PBE run on Cs2AgSbBr6 in P4/mmm, at 6 GPa finished: average DOS within approximately ±0.2 eV of the Fermi level = 0.127 states/eV per atom
PBEsol run on cubic In2Pb in Fm-3m, No. 225 finished: volume = 31.8 A^3/atom
GFN1-xTB (tight binding) run on W3VS8 in Pmm2 finished: volume = 16.5 A^3/atom
r2SCAN+D4 run on tetragonal BiOBr, under uniaxial strain of +0.75% in the [100] direction finished: computed direct band gap = 2.745 eV; vs lab value: unstrained BiOBr (P4/nmm): smallest direct gap = 3.0 eV (293 K, optical absorption)
PBE run on Ca2In2O5 in Ima2, +1% biaxial strain in the (001) plane, other dimensions held finished: electron effective mass = 0.32 m_e
rVV10 run on rhombohedral DySnPBr in R3m, No. 160 finished: total magnetic moment per atom = 1.06 μB per atom
LDA run on monoclinic Sn4SSe2Te in Pm, No. 6 finished: hole conductivity effective mass (directional harmonic mean) = 0.213 m_e
rVV10 run on WMoSe2Te2 in P3m1 (remark: without LO-TO splitting) finished: maximum zone-center phonon frequency (no LO-TO splitting) = 317 cm^-1
AM05 run on orthorhombic ScTaB2 in Pmn2_1, No. 31, under uniaxial strain of +0.75% in the [010] direction finished: average DOS within approximately ±0.2 eV of the Fermi level = 0.508 states/eV per atom
PBE run on tetragonal SnMoO5 in I4mm, No. 107, external pressure of 1.5 GPa finished: a-axis lattice constant = 5.318 angstrom, unit-cell parameter c = 9.258 angstrom, ρ = 3.738 g/cc, average nearest-neighbor distance = 1.855 angstrom, average distance from the Mo site to its 5 nearest neighbors = 1.841 angstrom
PBEsol run on cubic CuPt7 in Fm-3m, No. 225 (remark: doubtful) finished: average DOS within approximately ±0.2 eV of the Fermi level = 1.172 states/eV per atom
r2SCAN run on rhombohedral Pb3Ge2 in R-3m, No. 166 (remark: doubtful: it includes the strain energy of another functional's geometry) finished: ΔEf = 0.32 eV/atom